{"compound": "SnBa4S5", "space_group": "I4/m", "method": "r²SCAN+rVV10", "quadrupole splitting of ¹¹⁹Sn [mm/s]": 0.23}